DFT results

crystal & symmetry & functional & result \\
\hline
Na2Sb2SeS3 & Pm & r2SCAN meta-GGA & median photon energy hν for optical transitions 3.883 eV; formation energy referenced to the R-3m phases of NaSbSe2 and NaSbS2 2.413 meV/atom \\
Au2CuAgS8 & P2 & LC-ωPBE & median photon energy hν for optical transitions 9.107 eV \\
alpha-PbO2-type GeO2 & Pbcn & LAK & median photon energy hν for optical transitions 11.95 eV \\
IrP2 (iridium diphosphide) & P2_1/c & DFT (PBEsol) & median photon energy hν for optical transitions 4.164 eV \\
GeHfO8Ti2 & Cmmm & DFT (PBEsol) & median photon energy hν for optical transitions 6.301 eV \\
BeHg3Te5Zn & Pm & LC-ωPBE & median photon energy hν for optical transitions 9.218 eV \\
MgBeZn2O4 & I-42m & DFT (PBEsol) & median photon energy hν for optical transitions 9.018 eV \\
O1-nickel dioxide & - & rev-vdW-DF2 & median photon energy hν for optical transitions 2.320 eV \\